First-principles data

When Hf3ZrTi2S4Se8 [P1] is calculated with rVV10 (remark: doubtful: the cells may differ in a second way, such as a distortion that only some of them made, so their differences needn't come from the stated change), the enthalpy of mixing ΔH$_{mix}$ from the C2/m end members Hf$_{2}$TiS$_{2}$Se$_{4}$ and Zr$_{2}$TiS$_{2}$Se$_{4}$ is -0.398 meV atom⁻¹.